Computed values

PET-OMAD-S (machine-learned potential) predicts that Te substituting for S in Ag2HgSiS2Se2 [Fmm2] (1 in 8) has an energy of substitution of 0.69 eV.

MACE-MPA-0 (machine-learned potential) predicts that a tin atom occupying an aluminum lattice site (Sn_{Al}) (next to 6 Al, 3 Ta and 3 Zr) in trigonal zirconium tantalum aluminum carbide Zr3Ta3Al2C4 [P3m1, No. 156] (sublattice concentration 1/6) has an energy of substitution of 0.05 eV.